{"formula": "near-interface H interstitial in the m-ZrO2(001)/a-SiO2 stack", "case": "0.1 Å into the amorphous SiO2 from interface 1, bonded to 1 O at charge +1, bonded to 1 Si + 1 Zr at charge -1", "xc": "TASK", "remark": "one site in one model; shallow levels aren't counted", "thermodynamically stable charge state at EF = E_VBM of monoclinic ZrO2 [e]": 1, "most stable charge state with the Fermi level at the conduction-band minimum of monoclinic ZrO2 [e]": -1}